DFT results

Within rev-vdW-DF2, atomic hydrogen on the silicon-terminated (112) face of tetragonal WSi$_{2}$ precovered with nitrogen at 7.2 atoms/nm² (surface cell area 1.24 nm²) (remark: the surface itself rearranges) is found to have a smallest bond length between H of the adsorbate and Si of the surface of 1.50 Å.